{"formula": "rhombohedral Sr2CuSi", "sg": "R3m", "xc": "phonons alone in r²SCAN, at 300 K", "electron mean free path λ at 300 K (r2SCAN, with any SOC correction) [nm]": 7.3, "phonon-limited electrical resistivity at 300 K [μΩ·cm]": 36.61}
{"formula": "hexagonal MgNi6As4", "sg": "P-6m2", "xc": "phonons alone in r²SCAN, at 300 K", "electron mean free path λ at 300 K (r2SCAN, with any SOC correction) [nm]": 4.7, "phonon-limited electrical resistivity at 300 K [μΩ·cm]": 34.11}
{"formula": "tetragonal Sc3S4", "sg": "I4/mmm", "xc": "phonons alone in r²SCAN, at 300 K", "electron mean free path λ at 300 K (r2SCAN, with any SOC correction) [nm]": 9.1, "phonon-limited electrical resistivity at 300 K [μΩ·cm]": 26.05}
{"formula": "orthorhombic CaAg2Si2", "sg": "Pmma", "xc": "phonons alone in r²SCAN, at 300 K", "electron mean free path λ at 300 K (r2SCAN, with any SOC correction) [nm]": 9.1, "phonon-limited electrical resistivity at 300 K [μΩ·cm]": 20.04}
{"formula": "TaW3", "sg": "Fm-3m", "xc": "the Boltzmann equation for a metal (on r²SCAN's electron-phonon coupling, with PBEsol's spin-orbit correction)", "electron mean free path λ at 300 K (r2SCAN, with any SOC correction) [nm]": 23.2, "phonon-limited electrical resistivity at 300 K [μΩ·cm]": 5.05, "r2SCAN resistivity of a square wire of width 8 nm at 300 K, including any spin-orbit correction [μΩ·cm]": 21.3, "Drude relaxation time at 300 K (r2SCAN, with any spin-orbit correction) [fs]": 22.2, "resistivity anisotropy ρ_max/ρ_min (r2SCAN, with any spin-orbit correction)": 1.00, "phonon-limited resistivity at 300 K along the most conductive direction (r2SCAN, with any spin-orbit correction) [μΩ·cm]": 5.05}
{"formula": "cubic CaMg2", "sg": "Fd-3m", "xc": "phonons alone in r²SCAN, at 300 K", "electron mean free path λ at 300 K (r2SCAN, with any SOC correction) [nm]": 16.0, "resistivity due to phonon scattering at 300 K, calculated with the r2SCAN functional and any correction for spin-orbit interaction [μΩ·cm]": 9.31}
{"formula": "monoclinic Sc5SbTe5", "sg": "C2/m", "xc": "the Boltzmann equation for a metal (on r²SCAN's electron-phonon coupling, with PBEsol's spin-orbit correction)", "electron mean free path λ at 300 K (r2SCAN, with any SOC correction) [nm]": 7.6, "resistivity due to phonon scattering at 300 K, calculated with the r2SCAN functional and any correction for spin-orbit interaction [μΩ·cm]": 36.14, "r2SCAN resistivity of a square wire of width 8 nm at 300 K, including any spin-orbit correction [μΩ·cm]": 47.7, "Drude relaxation time at 300 K [fs]": 14.6, "resistivity anisotropy ρ_max/ρ_min (r2SCAN, with any spin-orbit correction)": 1.38, "phonon-limited resistivity at 300 K along the most conductive direction (r2SCAN, with any spin-orbit correction) [μΩ·cm]": 32.46}
{"formula": "C15 YRh2", "xc": "phonons alone in r²SCAN, at 300 K", "electron mean free path λ at 300 K (r2SCAN, with any SOC correction) [nm]": 7.0, "resistivity due to phonon scattering at 300 K, calculated with the r2SCAN functional and any correction for spin-orbit interaction [μΩ·cm]": 24.49}